Computed values

formula  symmetry  case  method  remark  result
4H-silicon carbide  -  Be at the Si position next to Sc at the Si position (Be(Si)–Sc(Si)), 4H polytype, charge 0, spin 1/2, on the quasi-cubic site of Si and the quasi-cubic site of Si, about C1 symmetry, nucleus: Be with 4 C at 1.76 to 1.91 Å, part of the defect, 1.91 Å from the atom with the most spin  r²SCAN on HSE06 geometries  -  A_iso(⁹Be) 0.50 MHz; dipolar hyperfine coupling constant T of ⁹Be (A∥ = a_iso + 2T) -1.58 MHz; ∫(ρ↑ − ρ↓) dV over the atom's Voronoi cell 0.104 electrons
alpha-quartz germanium dioxide  -  Sr at the Ge position (Sr(Ge))  r²SCAN  this charge state isn't settled  dNN(Sr–O) at q = -2 2.35 Å; off-centre displacement of the Sr atom at charge -2 0.32 Å
Si dangling bond (three O back bonds) near the SiO₂/Si(001) interface (model 3)  -  3.6 Å into the amorphous SiO2 from interface 2, total charge 0, reaction: Si-H + NH3 → Si-NH2 + H2  r²SCAN  one path at one site in one model; the reactants have a lower arrangement; not checked against measurements  relative energy of the initial configuration (zero: neutral passivated defect alone + gaseous NH₃) -0.01 eV
theta-alumina  -  F at the O position next to Hf at the Al position (F(O)–Hf(Al)), charge -1, spin 1/2, on the O site with 3 Al at a mean 1.83 Å and the Al site with 6 O at a mean 1.93 Å, about C1 symmetry, nucleus: Al with 3 O at 1.80 to 1.89 Å, 2.8 Å from the atom with the most spin  PBEsol on HSE06 geometries  -  aluminum-27 nuclear quadrupole coupling eQV_zz/h -10.7 MHz; ∫(ρ↑ − ρ↓) dV over the atom's Voronoi cell 0.102 electrons
amorphous mixed oxide of indium, gallium and zinc in the atomic proportions 1:4:1  -  In atom (bonded to 5 O; 2.52 Å from the defect) at interstitial H (charge +1; as a hydroxyl; nearest metals Ga at 2.3 Å, In at 2.5 Å, In at 2.5 Å, Ga at 2.6 Å and Ga at 2.8 Å)  HSE06 on r²SCAN geometries  such values missed their lab check, which had only other elements; a learned potential made the glass  ¹¹⁵In NMR quadrupolar coupling parameter C_Q 216 MHz
SiH₃CH₃/Si-terminated Mo₃Si(110) with an I precoverage of 5.9 nm⁻²  -  1.35 nm² cell  rev-vdW-DF2  this method missed its lab check on clean surfaces  ΔE_ads (negative for stable adsorption) -0.22 eV
wurtzite aluminum nitride  P6₃mc, No. 186  Re at the Al position (Re(Al)), net spin 0 μB at charge 0 and 1 μB at charge -1, in a metastable form at charge -1  HISS + one-dimensional multiphonon theory with HSE06 coupling  from an extrapolated curve; such values missed their lab check badly, and real capture can be far faster  electron capture cross section by direct multiphonon emission at 300 K for the defect in charge state 0 4.6e-17 cm²
Ge(100)-(2×1), with one OH and one H on each dimer, and every OH on the same side of the row  -  etch step (*Ge)2(*GeH)Ge(OH) + HBr(g) → (*Ge)2GeBr(OH) + *GeH2 (HBr breaking the Ge-Ge dimer bond), at the Ge that starts bonded to O at 1.80, Ge at 2.44, Ge at 2.45 and Ge at 2.51 Å, whose 2.51 Å bond breaks, 1.28 nm² cell  transition-state theory on RPBE//r²SCAN+rVV10  r2SCAN+rVV10 missed its lab check on barriers; a higher saddle may lie on the way; a proton is already shared or passed in the adsorbed state  log base 10 of the per-second reaction rate constant of the adsorbed species at 25 °C -8.4
polar orthorhombic (Pca21) HfO2 with Sr on 6.25% of the cation sites and compensating vacancies on 3.12% of the O sites  -  clamped to the polar phase's (001) plane at 0% biaxial strain, in its own lowest orientation, one quasi-random Hf30Sr2O62 cell  HSE06 on r²SCAN+rVV10 geometries  not checked against measurements  calculated band gap (counting any defect levels) 5.2 eV
Sn-doped orthorhombic Pbcn Hf₀.₅Zr₀.₅O₂ with 6.25% of cation sites doped  -  clamped to the polar phase's (111) plane at +2% biaxial strain, in its own lowest orientation, one quasi-random Hf15Zr15Sn2O64 cell  HSE06 on r²SCAN+rVV10 geometries  not checked against measurements  calculated band gap (counting any defect levels) 5.9 eV
TiAl₃ (titanium trialuminide)  I4/mmm, No. 139  vacancy-mediated migration of Sc, on Al's site, paired with a vacancy of Al  r²SCAN  not checked against measurements; an upper bound; activation energies built on it missed their lab check  migration barrier within the (001) plane 1.95 eV; upper bound on the migration barrier for three-dimensional diffusion 2.53 eV; highest transition-state energy among the impurity hops, referenced to the ground-state impurity–vacancy complex 0.95 eV
amorphous mixed oxide of indium, gallium and zinc in the atomic proportions 1:1:2  -  In atom (with a share of the trapped electrons; neighbours O at 2.14, 2.20 and 2.21 Å; nearest metal Zn at 2.57 Å; 1.72 Å from the defect) at an O vacancy holding one H (charge -1; as H on metal; the missing O was bonded to 1 In, 1 Ga and 2 Zn; nearest metals In at 1.7 Å, Zn at 2.1 Å, Zn at 2.2 Å, Ga at 2.6 Å and Ga at 3.5 Å)  r²SCAN  such values missed their lab check, which had only other elements; a learned potential made the glass; metals trap two of the electrons, and in HSE06 such forms are almost never as stable as charge +1  ¹¹⁵In NMR quadrupolar coupling parameter C_Q -392 MHz; EFG asymmetry parameter η 0.60
near-interface C_O in an a-Al₂O₃/a-InGaZnO₄ stack  -  6.9 Å into the amorphous InGaZnO4 from interface 1  HISS  one site in one model; one charge is only metastable; the glass itself may hold the carrier; includes a wider rearrangement of the stack; an unsure charge correction; the same calculation in HSE06 missed its lab check  (+6/+4) charge transition level above the VBM of amorphous InGaZnO₄ 3.83 eV
W diffusion along a Σ9 symmetric tilt grain boundary in bcc Mo with (114) boundary plane and [1-10] tilt axis  -  -  RPBE  the same calculation in r2SCAN missed its lab check  segregation energy, E_seg, with respect to the most stable bulk site in Mo (negative for attraction) 0.00 eV
amorphous InGaO_x (In/Ga = 1/1)  -  13 non-hydroxyl O atoms (those within 4 Å of the defect) at interstitial H (charge +1; as a hydroxyl; nearest metals In at 2.4 Å, Ga at 2.4 Å, Ga at 2.5 Å, In at 2.6 Å and In at 3.8 Å)  r²SCAN  not checked against measurements; a learned potential made the glass; without the cell's charged background, about 0.2 eV higher per unit of positive charge  average O 1s XPS binding-energy shift (initial-state approximation, referenced to the same atoms without the defect) 0.17 eV
rutile TiO2  P42/mnm  Ru on Ti's site, net spin 1 μB at charge +3 and 2 μB at charge +2  HSE06  depends on the cell's size; such energies were too low in their lab check  vertical emission energy for radiative capture of an electron by the defect in charge state +3 2.18 eV